When LaNiPdSnSb in P4/nmm, no. 129 is calculated with r²SCAN, the ωp is 4.36 eV, the root mean square (RMS) electron velocity on the Fermi surface is 6.19 ×10⁵ m/s, the product of resistivity and mean free path is 16.7 ×10⁻¹⁶ Ω m², the smallest intraband plasma frequency is 3.80 eV, the max. plasma freq. is 4.62 eV and the product of bulk resistivity and mean free path (ρ0λ) along the optimal axis is 14.7 ×10⁻¹⁶ Ω m².

We ran r²SCAN on ScCuZn in P-62m, no. 189 and found that its ωp is 4.83 eV, its root mean square (RMS) electron velocity on the Fermi surface is 4.80 ×10⁵ m/s, its product of resistivity and mean free path is 11.0 ×10⁻¹⁶ Ω m², its smallest intraband plasma frequency is 4.25 eV, its max. plasma freq. is 5.83 eV and its product of bulk resistivity and mean free path (ρ0λ) along the optimal axis is 6.86 ×10⁻¹⁶ Ω m².